* single Co adatom on a 1-ML pseudomorphic Cu overlayer on Ru(0001): transition-state theory on r²SCAN+rVV10 (remark: not checked against measurements; the added element's arrangement is assumed; only a scale, as the barrier is under 3 kT) rate per path of hopping in the easiest direction (25 °C) 1.5e+11 s⁻¹, rate per path of hopping in the easiest direction (100 °C) 2.6e+11 s⁻¹, rate per path of hopping in the easiest direction (250 °C) 5e+11 s⁻¹, rate per path of hopping in the easiest direction (400 °C) 7.2e+11 s⁻¹
* single molybdenum adatom on Mo(110) under a 3% biaxial tensile strain: transition-state theory on RPBE with r²SCAN+rVV10's prefactor (remark: not checked against measurements) rate per path of hopping in the easiest direction (25 °C) 370 s⁻¹, rate per path of hopping in the easiest direction (100 °C) 33000 s⁻¹, rate per path of hopping in the easiest direction (250 °C) 5.4e+06 s⁻¹, rate per path of hopping in the easiest direction (400 °C) 9.2e+07 s⁻¹
* single Co adatom on the Cu(111) surface alloy with 25 at.% Si in the outermost layer: transition-state theory on PBEsol with r²SCAN+rVV10's prefactor (remark: not checked against measurements; the added element's arrangement is assumed) rate per path of hopping in the easiest direction (25 °C) 15 s⁻¹, rate per path of hopping in the easiest direction (100 °C) 2800 s⁻¹, rate per path of hopping in the easiest direction (250 °C) 1.1e+06 s⁻¹, rate per path of hopping in the easiest direction (400 °C) 3e+07 s⁻¹
* O/Pt(111) (single adatom): transition-state theory on PBEsol with r²SCAN+rVV10's prefactor (remark: the same calculation in r2SCAN+rVV10 missed its lab check on barriers) rate per path of hopping in the easiest direction (25 °C) 41 s⁻¹, rate per path of hopping in the easiest direction (100 °C) 7800 s⁻¹, rate per path of hopping in the easiest direction (250 °C) 3.1e+06 s⁻¹, rate per path of hopping in the easiest direction (400 °C) 8.6e+07 s⁻¹
* Hf/Co(0001) (single adatom): transition-state theory on RPBE (remark: the same calculation in r2SCAN+rVV10 missed its lab check on barriers) rate per path of hopping in the easiest direction (25 °C) 7.7e+08 s⁻¹, rate per path of hopping in the easiest direction (100 °C) 3.6e+09 s⁻¹, rate per path of hopping in the easiest direction (250 °C) 2e+10 s⁻¹, rate per path of hopping in the easiest direction (400 °C) 5.3e+10 s⁻¹
* single Rh adatom on bare CoSi2(111), ending in a Si-Co-Si trilayer: transition-state theory on rev-vdW-DF2 with r²SCAN+rVV10's prefactor (remark: the same calculation in r2SCAN+rVV10 missed its lab check on barriers) rate per path of hopping in the easiest direction (25 °C) 6.9e-18 s⁻¹, rate per path of hopping in the easiest direction (100 °C) 7.4e-12 s⁻¹, rate per path of hopping in the easiest direction (250 °C) 5.5e-05 s⁻¹, rate per path of hopping in the easiest direction (400 °C) 0.35 s⁻¹
* adsorbed H monomer on the p(2×2) buckled-dimer phase of clean Si(100): transition-state theory on rev-vdW-DF2 with r²SCAN+rVV10's prefactor (remark: the same calculation in r2SCAN+rVV10 missed its lab check on barriers; the search for paths was incomplete) rate per path of hopping in the easiest direction (25 °C) 2.2e-14 s⁻¹, rate per path of hopping in the easiest direction (100 °C) 5.4e-09 s⁻¹, rate per path of hopping in the easiest direction (250 °C) 0.0079 s⁻¹, rate per path of hopping in the easiest direction (400 °C) 21 s⁻¹
* isolated Nb adatom on Nb(110): transition-state theory on PBEsol with r²SCAN+rVV10's prefactor (remark: the same calculation in r2SCAN+rVV10 missed its lab check on barriers; functionals disagree on its spin) rate per path of hopping in the easiest direction (25 °C) 1.8e+07 s⁻¹, rate per path of hopping in the easiest direction (100 °C) 1.8e+08 s⁻¹, rate per path of hopping in the easiest direction (250 °C) 2.5e+09 s⁻¹, rate per path of hopping in the easiest direction (400 °C) 1.1e+10 s⁻¹
* one manganese atom adsorbed on the bare (0001) face of β-phase Si3N4: transition-state theory on HSE06//r²SCAN+rVV10 with r²SCAN+rVV10's prefactor (remark: the same calculation in r2SCAN+rVV10 missed its lab check on barriers; the program warned about an electronic state; the surface is metastable, as it has a lower form) rate per path of hopping in the easiest direction (25 °C) 2.8e-14 s⁻¹, rate per path of hopping in the easiest direction (100 °C) 4.9e-09 s⁻¹, rate per path of hopping in the easiest direction (250 °C) 0.0045 s⁻¹, rate per path of hopping in the easiest direction (400 °C) 9.1 s⁻¹
* Ir adatom (single) on Ir(111), top layer Ir_3Ge in composition: transition-state theory on r²SCAN+rVV10 (remark: not checked against measurements; the adatom is metastable, as it's lower once it enters or rearranges the surface; the adatom is partly embedded, or the surface buckles under it; the added element's arrangement is assumed) rate per path of hopping in the easiest direction (25 °C) 720 s⁻¹, rate per path of hopping in the easiest direction (100 °C) 65000 s⁻¹, rate per path of hopping in the easiest direction (250 °C) 1.1e+07 s⁻¹, rate per path of hopping in the easiest direction (400 °C) 1.9e+08 s⁻¹
* a single Mo adatom on monolayer MoSe2: transition-state theory on rev-vdW-DF2 with r²SCAN+rVV10's prefactor (remark: the same calculation in r2SCAN+rVV10 missed its lab check on barriers; assumes that the spin changes freely along the path; functionals disagree on its spin) rate per path of hopping in the easiest direction (25 °C) 2.3e+07 s⁻¹, rate per path of hopping in the easiest direction (100 °C) 2.4e+08 s⁻¹, rate per path of hopping in the easiest direction (250 °C) 3.3e+09 s⁻¹, rate per path of hopping in the easiest direction (400 °C) 1.4e+10 s⁻¹
* C/Ni(111) (single adatom): transition-state theory on RPBE (remark: the same calculation in r2SCAN+rVV10 missed its lab check on barriers) rate per path of hopping in the easiest direction (25 °C) 1.1e+08 s⁻¹, rate per path of hopping in the easiest direction (100 °C) 1.2e+09 s⁻¹, rate per path of hopping in the easiest direction (250 °C) 1.7e+10 s⁻¹, rate per path of hopping in the easiest direction (400 °C) 7.4e+10 s⁻¹
* isolated Ni atom on pristine W2N(001) (tetragonal, prototype β-Mo2N): transition-state theory on r²SCAN+rVV10 with rev-vdW-DF2's prefactor (remark: this method missed its lab check on barriers; the adatom is metastable, as it's lower once it enters or rearranges the surface; the slab's magnetism may be an artefact; the surface is metastable, as it has a lower form) rate per path of hopping in the easiest direction (25 °C) 1.3e-07 s⁻¹, rate per path of hopping in the easiest direction (100 °C) 0.00089 s⁻¹, rate per path of hopping in the easiest direction (250 °C) 22 s⁻¹, rate per path of hopping in the easiest direction (400 °C) 5800 s⁻¹
* a single Pb adatom on monolayer MoS2: transition-state theory on HSE06//r²SCAN+rVV10 (remark: the same calculation in r2SCAN+rVV10 missed its lab check on barriers; the prefactor is assumed, and may be tenfold off) rate per path of hopping in the easiest direction (25 °C) 2e+10 s⁻¹, rate per path of hopping in the easiest direction (100 °C) 7.8e+10 s⁻¹, rate per path of hopping in the easiest direction (250 °C) 4.1e+11 s⁻¹
* single Ir atom adsorbed on clean MgO(100): transition-state theory on r²SCAN+rVV10 (remark: this method missed its lab check on barriers; assumes that the spin changes freely along the path) rate per path of hopping in the easiest direction (25 °C) 300 s⁻¹, rate per path of hopping in the easiest direction (100 °C) 26000 s⁻¹, rate per path of hopping in the easiest direction (250 °C) 4.2e+06 s⁻¹, rate per path of hopping in the easiest direction (400 °C) 6.9e+07 s⁻¹
* Rh adatom (single) on Rh(111), top layer Rh_3Ge in composition: transition-state theory on PBEsol (remark: not checked against measurements; the added element's arrangement is assumed) rate per path of hopping in the easiest direction (25 °C) 56 s⁻¹, rate per path of hopping in the easiest direction (100 °C) 8100 s⁻¹, rate per path of hopping in the easiest direction (250 °C) 2.4e+06 s⁻¹, rate per path of hopping in the easiest direction (400 °C) 5.5e+07 s⁻¹
* lone Mo adatom on a coherently strained 2 ML Mo overlayer on Ta(110): transition-state theory on RPBE with r²SCAN+rVV10's prefactor (remark: not checked against measurements; the added element's arrangement is assumed) rate per path of hopping in the easiest direction (25 °C) 240 s⁻¹, rate per path of hopping in the easiest direction (100 °C) 22000 s⁻¹, rate per path of hopping in the easiest direction (250 °C) 3.8e+06 s⁻¹, rate per path of hopping in the easiest direction (400 °C) 6.7e+07 s⁻¹
* a single Rh adatom on bare GaN(10-10): transition-state theory on PBEsol with r²SCAN+rVV10's prefactor (remark: the same calculation in r2SCAN+rVV10 missed its lab check on barriers) rate per path of hopping in the easiest direction (25 °C) 980000 s⁻¹, rate per path of hopping in the easiest direction (100 °C) 1.8e+07 s⁻¹, rate per path of hopping in the easiest direction (250 °C) 4.9e+08 s⁻¹, rate per path of hopping in the easiest direction (400 °C) 3e+09 s⁻¹
* Ni/W(110) (single adatom): transition-state theory on PBEsol with r²SCAN+rVV10's prefactor (remark: the same calculation in r2SCAN+rVV10 missed its lab check on barriers) rate per path of hopping in the easiest direction (25 °C) 2700 s⁻¹, rate per path of hopping in the easiest direction (100 °C) 140000 s⁻¹, rate per path of hopping in the easiest direction (250 °C) 1.3e+07 s⁻¹, rate per path of hopping in the easiest direction (400 °C) 1.5e+08 s⁻¹
* isolated tungsten atom adsorbed on the graphene basal plane: transition-state theory on rev-vdW-DF2 with r²SCAN+rVV10's prefactor (remark: the same calculation in r2SCAN+rVV10 missed its lab check on barriers; functionals disagree on its spin; only a scale, as the barrier is under 3 kT) rate per path of hopping in the easiest direction (25 °C) 2.4e+11 s⁻¹, rate per path of hopping in the easiest direction (100 °C) 3e+11 s⁻¹, rate per path of hopping in the easiest direction (250 °C) 3.8e+11 s⁻¹, rate per path of hopping in the easiest direction (400 °C) 4.3e+11 s⁻¹
* Cu monomer on monolayer WSe2: transition-state theory on PBEsol with r²SCAN+rVV10's prefactor (remark: the same calculation in r2SCAN+rVV10 missed its lab check on barriers) rate per path of hopping in the easiest direction (25 °C) 1.8e+08 s⁻¹, rate per path of hopping in the easiest direction (100 °C) 1.4e+09 s⁻¹, rate per path of hopping in the easiest direction (250 °C) 1.5e+10 s⁻¹, rate per path of hopping in the easiest direction (400 °C) 5.4e+10 s⁻¹
* Al adatom (single) on Al(111), top layer Al_3In in composition: transition-state theory on RPBE with r²SCAN+rVV10's prefactor (remark: not checked against measurements; the added element's arrangement is assumed) rate per path of hopping in the easiest direction (25 °C) 9000 s⁻¹, rate per path of hopping in the easiest direction (100 °C) 440000 s⁻¹, rate per path of hopping in the easiest direction (250 °C) 3.8e+07 s⁻¹, rate per path of hopping in the easiest direction (400 °C) 4.4e+08 s⁻¹
* O/θ-TaN(0001) (single adatom, clean Ta-terminated surface): transition-state theory on rev-vdW-DF2 (remark: the same calculation in r2SCAN+rVV10 missed its lab check on barriers) rate per path of hopping in the easiest direction (25 °C) 0.0014 s⁻¹, rate per path of hopping in the easiest direction (100 °C) 2.2 s⁻¹, rate per path of hopping in the easiest direction (250 °C) 9600 s⁻¹, rate per path of hopping in the easiest direction (400 °C) 1e+06 s⁻¹
* one Ru atom adsorbed on bare NiSi(010) (Pnma, b < a and b < c): transition-state theory on rev-vdW-DF2 with r²SCAN+rVV10's prefactor (remark: the same calculation in r2SCAN+rVV10 missed its lab check on barriers; probably depends on the cell's size; the thin slab distorts; the surface is metastable, as it has a lower form) rate per path of hopping in the easiest direction (25 °C) 6.3e-20 s⁻¹, rate per path of hopping in the easiest direction (100 °C) 1.7e-13 s⁻¹, rate per path of hopping in the easiest direction (250 °C) 3.5e-06 s⁻¹, rate per path of hopping in the easiest direction (400 °C) 0.041 s⁻¹